1. Na3AlAs2 (Ibam): PBEsol, with the gap widened to HSE06's ε∞ (scissor-corrected to the HSE06 gap) 6.6, static dielectric constant ε0 with a scissor correction to the HSE06 gap 14.8
2. Cu2CdSiTe2S2 (C2): PBEsol, with the gap widened to HSE06's ε∞ (scissor-corrected to the HSE06 gap) 8.1, static dielectric constant ε0 with a scissor correction to the HSE06 gap 11.0
3. TlSbO3 (R-3): PBEsol, with the gap widened to HSE06's ε∞ (scissor-corrected to the HSE06 gap) 4.1, static dielectric constant ε0 with a scissor correction to the HSE06 gap 10.8
4. orthorhombic BeSiN2 (Pna21): PBEsol, with the gap widened to HSE06's ε∞ (scissor-corrected to the HSE06 gap) 4.1, static dielectric constant ε0 with a scissor correction to the HSE06 gap 8.3
5. ZnAl2GeN4 (Pmn21), carriers: both: PBEsol, with the gap widened to HSE06's ε∞ (scissor-corrected to the HSE06 gap) 4.6, static dielectric constant ε0 with a scissor correction to the HSE06 gap 8.7
6. Cu2GaBS4 (I-4): PBEsol, with the gap widened to HSE06's ε∞ (scissor-corrected to the HSE06 gap) 6.9, static dielectric constant ε0 with a scissor correction to the HSE06 gap 9.0
7. B3 BeS: PBEsol, with the gap widened to HSE06's ε∞ (scissor-corrected to the HSE06 gap) 4.8, static dielectric constant ε0 with a scissor correction to the HSE06 gap 6.8
8. chalcopyrite CdSiAs2: PBEsol, with the gap widened to HSE06's ε∞ (scissor-corrected to the HSE06 gap) 10.8, static dielectric constant ε0 with a scissor correction to the HSE06 gap 13.3
9. MgCdSn2P4 (I-4): PBEsol, with the gap widened to HSE06's ε∞ (scissor-corrected to the HSE06 gap) 9.0, static dielectric constant ε0 with a scissor correction to the HSE06 gap 11.6
10. Be2GeSiP4 (I-4): PBEsol, with the gap widened to HSE06's ε∞ (scissor-corrected to the HSE06 gap) 8.9, static dielectric constant ε0 with a scissor correction to the HSE06 gap 10.1
11. AgPN2 (I-42d): PBEsol, with the gap widened to HSE06's ε∞ (scissor-corrected to the HSE06 gap) 5.3, static dielectric constant ε0 with a scissor correction to the HSE06 gap 11.5
12. CdSc2O4 (Fd-3m): PBEsol, with the gap widened to HSE06's ε∞ (scissor-corrected to the HSE06 gap) 4.0, static dielectric constant ε0 with a scissor correction to the HSE06 gap 16.8